{"compound": "baddeleyite-type HfO2", "system": "Ag(i), charge 0, spin 1/2, about C1 symmetry, nucleus: O with 3 Hf at 2.15 to 2.16 Å and 1 Ag at 2.18 Å, 2.18 Å from the atom with the most spin", "method": "r2SCAN on HSE06 geometries", "remark": "this charge is never the stable one", "net spin on the atom (in its Voronoi cell) [electrons]": 0.081}
{"compound": "4H-SiC", "system": "Os(Si), 4H polytype, charge +2, spin 1, on the quasi-cubic site of Si, about C3v symmetry, nucleus: Si with 4 C at 1.86 to 1.94 Å, 3.11 Å from the atom with the most spin, mean of 3 alike", "method": "r2SCAN on HSE06 geometries", "net spin on the atom (in its Voronoi cell) [electrons]": 0.028}